Calculated properties

compound & space group & case & functional & remark & result \\
\hline
reaction HO2(g) + e⁻ → O2⁺(g) + H⁻(g) + e⁻ & - & parent molecule: hydroperoxyl radical & CCSD(T)//ωB97X-D3(BJ) & not checked against measurements & thermochemical threshold at 0 K 13.36 eV \\
Mo adatom on Al-terminated A15 Mo3Al(110) & - & ideal bulk truncation, energetically most favorable termination & PBEsol & the same calculation in r2SCAN missed its lab check on pure metals' adatoms; a lower path may exist; this ideal face wouldn't be stable in equilibrium & barrier height for migration crosswise to [001] 1.74 eV; diffusion activation energy normal to [001], including the defect formation energy, for the stoichiometric crystal at 300 °C 2.84 eV \\
C14 Laves phase KAg2 & - & r2SCAN-optimized geometry & HSE06 & - & average Fermi velocity 9.86 ×10⁵ m/s \\
a-SiO2 with an OH site density of 4.1 sites/nm² & - & reaction O-H* + HfI4 → O-HfI3* + HI at a full inhibitor layer of butylphosphonic acid (bound by BuPO3H2 + OH* → PC4H10O3* + H2O; 3.4 per nm²), less one molecule per cell,, in-plane cell area 1.45 nm² & ωB97M-V//r²SCAN+rVV10 & not checked against measurements; one patch of a glass that a learned potential made; the separated products may be too high; the slab has a lower form & overall reaction energy, separated reactants to separated products -1.09 eV \\
the reaction Ir(MeCp)(chd)* → Ir(cyclo[C(CH2)CHCHCHCH])(chd)* + H* on Ir(111) precovered with 1.2 (MeCp) per nm² & - & 1.61 nm² cell, chd: 1,3-cyclohexadiene & r²SCAN+rVV10//rev-vdW-DF2 & the same calculation in rev-vdW-DF2 missed its lab check on clean surfaces' barriers & ETS − EIS, with the adsorbed reactant as initial state 0.61 eV \\
SiHCH2CHCH2 adsorbed on Si-terminated NiSi2(111) & - & - & optB88-vdW//rev-vdW-DF2 & the same calculation in rev-vdW-DF2 missed its lab check & formation energy taking CH4(g), SiH4(g) and H2(g) as reference states 1.73 eV \\
Cl/Ag(111) with 20.8 Cl atoms nm⁻² adsorbed on the originally clean surface & - & reaction HCl(g) → Cl(surface) + 1/2 H2(g), 0.86 nm² slab cell & r²SCAN+rVV10 & this method missed its lab check; a rebuilt layer, which a real surface needn't reach & mean energy change of the reaction on going from zero to this coverage -0.45 eV \\
hexagonal lanthanum oxide & #164 & native O interstitial, q = -2 & r2SCAN & such values missed their lab check & initial-state ΔBE(O 1s) vs. defect-free crystal (single atom at r = 0.0 Å from defect center) -1.23 eV; initial-state O 1s core-level shift (CLS) in binding energy vs. pristine bulk, mean over 6 atoms 2.6 Å from the defect centre -0.23 eV; initial-state O 1s core-level shift (CLS) in binding energy vs. pristine bulk, mean over 2 atoms 3.1 Å from the defect centre -0.10 eV; initial-state O 1s core-level shift (CLS) in binding energy vs. pristine bulk, mean over 2 atoms 4.6 Å from the defect centre -0.23 eV \\
bare amorphous HfO2 & - & ligand transfer O* + COCl2 → O-COCl* + Cl*, which hands Cl to a top Hf atom (originally bonded to 5 O), 1.19 nm² cell & transition-state theory on rev-vdW-DF2//r²SCAN+rVV10 & not checked against measurements; one patch of a glass that a learned potential made & log10 k (k in s⁻¹) at 150 °C, starting from the adsorbed state 8.7; log10 k (k in s⁻¹) at 250 °C, starting from the adsorbed state 9.4; log10 k (k in s⁻¹) at 350 °C, starting from the adsorbed state 10.0 \\
bare Cu(111) & - & Mo atom (in Cl2Mo; bonded to 2 Cl, and to 4 Cu of the surface) of the adsorbed product of the step MoCl3* → MoCl2* + Cl* (earlier: MoCl5 dissociates at its bond to Cl, then the fragment gives Cl to the face), coverage 1.14 per nm² & r²SCAN on r²SCAN+rVV10 geometries & the product may have lower forms & ground-state Bader charge of Mo 0.98 e; Bader charge of Mo with the core hole (hole charge included) 0.77 e; ground-state spin moment on the molybdenum atom 2.70 μ_B; local spin magnetic moment on Mo in the core-hole state 2.91 μ_B; gain in QTAIM electron population of the adsorbate due to the core hole (exaggerates the charge transfer) 1.12 \\
gaseous Ru(CO)(CNMe) & - & name: carbonyl(methyl isocyanide)ruthenium & binary-encounter-Bethe (BEB) theory on Hartree-Fock orbitals with an ωB97M-V threshold & not checked against measurements; Hartree-Fock's electronic state may differ from DFT's; a ground state's spin is unsure & electron-impact TICS at 8 eV 0.364 Å²; electron-impact TICS at 10 eV 1.22 Å²; electron-impact TICS at 12 eV 2.32 Å²; electron-impact TICS at 15 eV 3.93 Å²; electron-impact TICS at 20 eV 6.87 Å²; electron-impact TICS at 30 eV 11.4 Å² \\
single GeS sheet adopting the SnS crystal structure & - & at +4% biaxial strain, in a form with the polar displacement turned along the zigzag axis, on the polar form's lattice & LDA & not checked against measurements & relative energy (polar phase set to zero) 127.29 meV per 4-atom cell \\
Pt in place of one Ni atom 1.7 Å below the Ni/Si-terminated NiSi(111) surface & - & axes b < a < c & RPBE on rescaled rev-vdW-DF2 geometries & the same calculation in rev-vdW-DF2 missed its lab check on pure metals & energy to replace one nickel atom with platinum, using solid platinum and ferromagnetic solid nickel as reservoirs -0.34 eV; solute segregation energy (zero at the corresponding site 4.0 Å deep, negative where this site is more stable) -0.08 eV \\
GaAs (space group F-43m) doped with Be to 1.4×10²¹ cm⁻³ (6.25% substitution of Ga) & - & periodic neutral impurities, r2SCAN lattice of the undoped host, spin-orbit coupling neglected & HSE06 on r²SCAN geometries & this method missed its lab check & Burstein–Moss shift of the undoped host at the same hole concentration in the rigid-band approximation 0.652 eV; hole optical mass from rigid-band filling of the pure host to the same carrier concentration 0.428 m_e; unscreened plasma energy of the undoped host in the rigid-band approximation at the same hole concentration 2.10 eV \\
Si(001)-(2×1) with all other surface sites capped by H & - & reaction Ge2H6(g) → GeH3* + GeH3* (dissociative adsorption; GeH3 goes to the Ga atom and GeH3 to the Si atom) at the two atoms of one dimer (bare Si and bare Ga), in-plane supercell area 2.36 nm² & HSE06-D3(BJ)//r²SCAN+rVV10 & not checked against measurements & energy of adsorption before reaction, with negative values for bound states -0.74 eV; reaction energy from separated reactants to product -1.23 eV \\
wurtzite AlN with In on 25% of the cation sites, with the dopants filling adjacent basal planes in turn & - & stress-free, Al36In12N48 cell, lowest unconstrained path found for polarization reversal in 48 formula units & r²SCAN+rVV10 & not checked against measurements & polarization switching barrier 96.7 meV per formula unit \\
amorphous oxide with a metal composition of In:Ga:Zn = 1:3:2 & - & Ga atom (neighbours O at 1.85, 1.88, 1.90, 2.00 and 2.25 Å; nearest metal Zn at 2.88 Å; 3.88 Å from the defect) at an O vacancy (charge +1; the missing O was bonded to 3 Ga; nearest metals Ga at 1.7 Å, Ga at 1.9 Å, Ga at 2.2 Å, Ga at 3.4 Å and Ga at 3.5 Å) & r2SCAN & not checked against measurements; a learned potential made the glass; this method's Ga and In couplings were 30 to 70% too small in two measured radicals; the isotropic part lacks core polarization; this form is never the stable one in HSE06 & isotropic ⁶⁹Ga hyperfine interaction A_iso 18.7 MHz; ⁶⁹Ga principal HFCC (smallest in magnitude) 17.9 MHz; ⁶⁹Ga hyperfine tensor eigenvalue of second-largest magnitude 18.2 MHz; largest-magnitude principal component of the gallium-69 hyperfine interaction 20.0 MHz \\
amorphous oxide with a metal composition of In:Ga:Zn = 2:1:1 & - & O atom (bonded to 1 Ga and 3 Zn; 3.37 Å from the defect) at an O vacancy holding two H (charge +2; as one H on metal and a hydroxyl; the missing O was bonded to 1 In, 1 Ga and 2 Zn; nearest metals In at 1.8 Å, Zn at 2.0 Å, Zn at 2.2 Å, Ga at 2.4 Å and Zn at 3.6 Å) & HSE06 on r²SCAN geometries & such values missed their lab check; a learned potential made the glass & C_Q(¹⁷O) -2.43 MHz \\
NH2/NH-terminated amorphous Si3N4 (4.3 NH2/nm², 4.3 NH/nm²) & - & reaction CF3C2H4SH → C3H4F3S* + H* (by S-H scission, opening one of the surface's Si-N bonds), in-plane cell area 1.16 nm² & r²SCAN+rVV10 & this method missed its lab check on barriers; its edge-sharing tetrahedra may be unusually reactive; one patch of a glass that a learned potential made; the slab has a lower form & activation energy from the adsorbed state 0.66 eV; ETS relative to the separated reactants -0.13 eV \\
dissociative electron attachment to gas-phase HfF2Cl2 yielding HfFCl2⁻ + F & - & - & PBE0-D3(BJ)//ωB97X-D3(BJ) & not checked against measurements & thermochemical threshold at 0 K 5.53 eV \\
(11-20)-plane 180° domain wall of wz-LiI & - & armchair-type inversion domain boundary, (0001) biaxial strain +3% & LDA on r²SCAN+rVV10 geometries & not checked against measurements & σDW 23.4 mJ/m²; Ea for one-step motion of the whole domain wall, per unit area 22.8 mJ/m² \\
the reaction CH4* → CH3* + H* on Ru(0001) precovered with 5.9 I per nm² & - & 1.02 nm² cell & optB88-vdW//rev-vdW-DF2 & the same calculation in rev-vdW-DF2 missed its lab check on clean surfaces' barriers & ETS − EIS, with the adsorbed reactant as initial state 0.89 eV; reverse activation barrier from the separately adsorbed products 0.53 eV; apparent activation energy relative to the gas-phase reactant 0.60 eV; transition-state destabilisation relative to the clean surface, both energies referenced to the gas (positive = less stable) 0.01 eV \\
HZO (HfZrO4) & #7 & F substitutional on O adjacent to a F substitutional on O, polar orthorhombic, plane-by-plane Hf/Zr (001) stacking, charge q = -2, at the O position with 2 bonds to Zr (d = 2.04–2.16 Å) and 1 to Hf (d = 2.13 Å) and that with 2 bonds to Zr (d = 2.03–2.16 Å) and 1 to Hf (d = 2.13 Å) & r2SCAN & such values missed their lab check & initial-state ΔBE(O 1s) vs. defect-free crystal (single atom at r = 2.3 Å from defect center) -0.27 eV; initial-state ΔBE(O 1s) vs. defect-free crystal (single atom at r = 2.4 Å from defect center) -0.33 eV; initial-state ΔBE(O 1s) vs. defect-free crystal (single atom at r = 2.7 Å from defect center) -0.35 eV; initial-state O 1s ΔBE referenced to the defect-free host (1 atom, distance to defect center 3.2 Å, algebraic minimum over 2 nonequivalent sites at that distance) -0.67 eV; O 1s BE(defective) − BE(pristine), initial state only, single atom, higher-valued of 2 kinds of site at 3.2 Å from the defect centre -0.09 eV; initial-state ΔBE(O 1s) vs. defect-free crystal (single atom at r = 3.3 Å from defect center) -0.24 eV \\
I2 stacking fault on (0001) in a random wurtzite Ga0.833Sc0.167N alloy & - & without solute segregation & HSE06 on r²SCAN geometries & the same calculation in r2SCAN missed its lab check & stacking-fault energy γSF 159 mJ/m² \\
bixbyite indium oxide & - & Mn substitutional on In, charge 0, spin 2, on the In site with 6 O at a mean 2.19 Å, about C2 symmetry, nucleus: In with 6 O at 2.13 to 2.25 Å, 3.31 Å from the atom with the most spin, mean of 2 alike & HSE06 & the isotropic part lacks core polarization & ¹¹⁵In HFC tensor principal value closest to zero 21.6 MHz; principal ¹¹⁵In hyperfine coupling constant of intermediate magnitude 21.7 MHz; principal ¹¹⁵In hyperfine coupling constant of largest magnitude 24.7 MHz \\
amorphous oxide with a metal composition of In:Ga:Zn = 2:3:1 & - & Ga atom (bonded to 4 O; 3.48 Å from the defect) at interstitial H (charge -1; as a hydroxyl; nearest metals Ga at 2.5 Å, Ga at 2.7 Å, In at 2.8 Å, In at 3.0 Å and Ga at 3.2 Å) & r2SCAN & not checked against measurements; a learned potential made the glass; it may ionize in a larger cell; metals trap two of the electrons, and in HSE06 such forms are almost never as stable as charge +1; without the cell's charged background, about 0.2 eV higher per unit of positive charge; with the core hole its sign may differ & initial-state Ga 1s core-level shift (CLS) from the mean Ga binding energy in the defect-free film -0.01 eV; initial-state contribution to the Ga 1s binding energy shift, referenced to the same atom with no defect present -0.13 eV \\
molybdenum (Mo) & #229 & niobium on a molybdenum site at a coherent twin boundary (CTB) on (112) & PBEsol on r²SCAN geometries & not checked against measurements & segregation energy at the site closest to the fault plane (negative = bound) 0.045 eV \\
4H-silicon carbide & #186 & Mo substitutional on Si, most stable configuration of each charge state & HSE06 & not checked against measurements & formation energy relative to the unstrained crystal at -1.5% hydrostatic volume strain, defect charge 0 162 meV; formation energy relative to the unstrained crystal at +1.5% hydrostatic volume strain, defect charge 0 -157 meV; formation enthalpy change of the defect in charge state 0 with -2% equibiaxial strain in the (001) plane 454 meV; formation enthalpy change of the defect in charge state 0 with +2% equibiaxial strain in the (001) plane -457 meV; strain-induced shift in formation energy for the lowest-energy defect orientation, uniaxial stress along [100], -1% strain, q = 0 88 meV; strain-induced shift in formation energy for the lowest-energy defect orientation, uniaxial stress along [100], +1% strain, q = 0 -93 meV \\
amorphous In-Ga-Zn oxide (In:Ga:Zn = 3:1:1) & - & O atom (bonded to 2 In and 1 Ga at 1.87 to 2.16 Å), defect-free, quenched sample 4 & r2SCAN & such values missed their lab check; a learned potential made the glass; the sign means little, as η is near 1 & C_Q(¹⁷O) 3.55 MHz; asymmetry parameter of the nuclear quadrupole interaction 0.91 \\
polar orthorhombic (Pca21) HfO2 with Zr on 25% of the cation sites, with the dopants filling adjacent cation planes in turn, normal to the polar phase's c axis & - & stress-free, Hf24Zr8O64 cell, uniform polarization reversal with oxygen crossing the cation planes, through Pbcm & HSE06 on r²SCAN+rVV10 geometries & not checked against measurements & polarization switching barrier 191.1 meV per formula unit \\
interstitial H near the interface of HfO2/SiO2 on Si(110) & - & 1.7 Å into the amorphous HfO2 from interface 3, the second interface of SiO2 with HfO2, bonded to 1 O at charge +1, bonded to 2 Hf at charge -1 & r2SCAN & one site in one model; one charge is only metastable; the same calculation in HSE06 missed its lab check & thermodynamic transition level ε(+1/0) relative to the Si valence band maximum 3.09 eV; thermodynamic transition level ε(+1/-1) relative to the Si valence band maximum 1.11 eV; thermodynamic transition level ε(0/-1) relative to the Si valence band maximum -0.87 eV \\
reaction WO(OH)(g) + e⁻ → WO⁺(g) + OH(g) + 2e⁻ & - & - & CCSD(T)//ωB97X-D3(BJ) & not checked against measurements & thermochemical threshold at 0 K 12.69 eV \\